DFT results

YLaSiGeO₇ (space group P1) by PBE (remark: doubtful: it includes the strain energy of another functional's geometry) => enthalpy of formation -2.91 eV atom⁻¹
Cd₃SSe₂ (space group I4̄m2) by PET-OMAD-S (machine-learned potential) => enthalpy of formation -0.58 eV atom⁻¹
Ti₂MnB₆ (space group R3̄m) by PBE => enthalpy of formation -0.74 eV atom⁻¹
CdFe₂Sb₂P₆O₂₄ (space group R3̄) by LDA => enthalpy of formation -2.03 eV atom⁻¹